compound, symmetry, case, theory, result
AgRu4Nb3, I4/mmm, -, PET-OMat-S (machine-learned potential), bulk modulus 211 GPa
Ir4P4Se3S, R3, -, HSEsol, calculated Eg 2.33 eV
CrAsSe4, C2/m, "spin spiral, turn angle 120°", LDA, magnetic moment per atom 0.00 Bohr magnetons per atom
BaLa2O4, Cmcm, +0.75% uniaxial strain along [100], GW (G₀W₀@r²SCAN), calculated Eg^dir 3.958 eV